Formula & Method & Result \\
\hline
Nb(110) on top of CdF2(110), fit 2 & r²SCAN+rVV10 & minimum atom–atom distance between film and substrate 2.13 Å; interface dipole potential step ΔV 0.933 eV \\
I41/amd Sn(110) on Fm-3m Na2S(111) & r²SCAN+rVV10 & minimum atom–atom distance between film and substrate 2.70 Å; interface dipole potential step ΔV 2.09 eV \\
tetragonal BaTiO3(100) on top of cubic ZnS(110) & r²SCAN+rVV10 & minimum atom–atom distance between film and substrate 2.04 Å \\
ZrRh3(111) on top of AlN(11-20) & r²SCAN+rVV10 & minimum atom–atom distance between film and substrate 2.13 Å; interface dipole potential step ΔV 0.269 eV \\
hexagonal Co(0001) on top of hexagonal BN(0001), fit 2 & r²SCAN+rVV10 & minimum atom–atom distance between film and substrate 3.04 Å; interface dipole potential step ΔV 1.47 eV \\
P-3m1 Ta2C(01-11) on Fm-3m SrS(100) & r²SCAN+rVV10 & minimum atom–atom distance between film and substrate 2.64 Å; interface dipole potential step ΔV 2.56 eV \\
Cu(111) on top of La2Pd2O5(100) & r²SCAN+rVV10 & minimum atom–atom distance between film and substrate 2.01 Å; interface dipole potential step ΔV 1.72 eV \\
Y4C5(010) on top of BeSe(111)A, fit 2 & r²SCAN+rVV10 & minimum atom–atom distance between film and substrate 1.67 Å; interface dipole potential step ΔV -0.250 eV \\
Sr(0001) on top of NaRhO2(10-14) & r²SCAN+rVV10 & minimum atom–atom distance between film and substrate 2.33 Å; interface dipole potential step ΔV -1.11 eV \\
Pt(111) on top of AlSb(111)B, fit 3 & r²SCAN+rVV10 & minimum atom–atom distance between film and substrate 2.42 Å; interface dipole potential step ΔV 0.828 eV \\
CrO2(100) on top of tetragonal GeO2(100) & r²SCAN+rVV10 & minimum atom–atom distance between film and substrate 1.89 Å; interface dipole potential step ΔV -1.60 eV \\
Ni3N(11-21) on top of In4Sn3O12(001) & r²SCAN+rVV10 & minimum atom–atom distance between film and substrate 1.91 Å; interface dipole potential step ΔV -0.0469 eV \\
Sb2Te(0001) on top of HgCdO2(010) & r²SCAN+rVV10 & minimum atom–atom distance between film and substrate 2.09 Å; interface dipole potential step ΔV 0.136 eV \\
tetragonal GeO2(100) on top of Si(100) & r²SCAN+rVV10 & minimum atom–atom distance between film and substrate 1.68 Å; interface dipole potential step ΔV 1.07 eV \\
P4/mmm TaRu(111) on P63mc AlN(10-10), fit 2 & r²SCAN+rVV10 & minimum atom–atom distance between film and substrate 1.99 Å; interface dipole potential step ΔV -0.343 eV \\
Al(100) on top of PtO2(110) & r²SCAN+rVV10 & minimum atom–atom distance between film and substrate 1.73 Å; interface dipole potential step ΔV -2.95 eV \\
P-3m1 Sb2Te(0001) on P42/mnm SnO2(101) & r²SCAN+rVV10 & minimum atom–atom distance between film and substrate 2.39 Å; interface dipole potential step ΔV -1.66 eV \\
Nb3Pt(100) on top of SrO(100) & r²SCAN+rVV10 & minimum atom–atom distance between film and substrate 2.06 Å; interface dipole potential step ΔV 2.65 eV \\
I41md NbAs(101) on P-6m2 GaSe(0001) & r²SCAN+rVV10 & minimum atom–atom distance between film and substrate 2.87 Å; interface dipole potential step ΔV 0.438 eV \\
YCu5(11-21) on top of TiO2(100) [P4_2/mnm] & r²SCAN+rVV10 & minimum atom–atom distance between film and substrate 1.96 Å; interface dipole potential step ΔV -1.53 eV \\
LaPt2(110) on top of K2Se(110), fit 2 & r²SCAN+rVV10 & minimum atom–atom distance between film and substrate 2.52 Å; interface dipole potential step ΔV 1.26 eV \\
Zr5Te4(100) on top of SrS(100), fit 2 & r²SCAN+rVV10 & minimum atom–atom distance between film and substrate 2.67 Å; interface dipole potential step ΔV 0.852 eV \\
P4/mbm Mo3B2(100) on Pnma SrHfO3(001) & r²SCAN+rVV10 & minimum atom–atom distance between film and substrate 2.11 Å; interface dipole potential step ΔV 1.93 eV \\
Hf5Si3(10-10) on top of BaO(100) & r²SCAN+rVV10 & minimum atom–atom distance between film and substrate 2.01 Å \\
V2AlC(0001) on top of BAs(110) & r²SCAN+rVV10 & minimum atom–atom distance between film and substrate 2.10 Å; interface dipole potential step ΔV 0.197 eV \\
AlB2-type YSi2(10-11) on top of AlN(10-10), fit 2 & r²SCAN+rVV10 & minimum atom–atom distance between film and substrate 1.80 Å; interface dipole potential step ΔV 0.382 eV \\
Co2Si(100) on top of cubic BN(100) & r²SCAN+rVV10 & minimum atom–atom distance between film and substrate 1.92 Å; interface dipole potential step ΔV -0.733 eV \\
Ti(0001) on top of La2Hf2O7(110) & r²SCAN+rVV10 & minimum atom–atom distance between film and substrate 1.95 Å; interface dipole potential step ΔV 2.33 eV \\
Co2FeAl(111) on top of RbTmO2(0001) & r²SCAN+rVV10 & minimum atom–atom distance between film and substrate 3.81 Å; interface dipole potential step ΔV 2.89 eV \\
Ta(100) on top of CaO(100) & r²SCAN+rVV10 & minimum atom–atom distance between film and substrate 2.18 Å; interface dipole potential step ΔV 3.29 eV \\
In(101) on top of CuScS2(11-20) & r²SCAN+rVV10 & minimum atom–atom distance between film and substrate 2.64 Å; interface dipole potential step ΔV -0.335 eV \\
CoSi(111) on top of AlN(0001)B, fit 2 & r²SCAN+rVV10 & minimum atom–atom distance between film and substrate 2.08 Å; interface dipole potential step ΔV -0.0107 eV \\